DFT results

r²SCAN+rVV10 predicts that a surface Ti atom (bonded to 5 O, and to F of the adsorbate; 1.5 Å below the adsorbate-free surface's top heavy atom) beside reacted HF (split into F (on Ti) and H (on O)) on TiO2(001) (anatase, hydroxylated, terminal OH at 4.7 nm⁻²) (0.78 nm⁻² coverage) (remark: the real surface's full reconstruction is left out; other products may be lower) has a shortest bond length Ti-O of 1.81 Å, a longest bond length Ti-O of 2.10 Å and a bond length Ti-F (to the adsorbate) of 2.26 Å.
r²SCAN+rVV10 gives a Ti atom (bonded to 4 O, and to 2 O of the surface) of intact adsorbed Ti(OMe)4 on am-HfO2 with a surface OH concentration of 6.7 per nm² (0.84 nm⁻² coverage) (remark: one small patch, and a learned potential made the glass; a bond of the surface opens) a shortest bond length Ti-O of 1.80 Å, a longest bond length Ti-O of 1.98 Å, a shortest bond length Ti-O (to the surface) of 2.02 Å, a longest bond length Ti-O (to the surface) of 2.04 Å and a height above the adsorbate-free surface's top heavy atom of -0.8 Å.